{"compound": "KCeZnTe3", "space_group": "Cmcm", "method": "r²SCAN+rVV10", "mean K Bader volume [Å^3]": 22.7, "mean Ce Bader volume [Å^3]": 22.3, "mean Zn Bader volume [Å^3]": 16.9, "mean Te Bader volume [Å^3]": 47.8}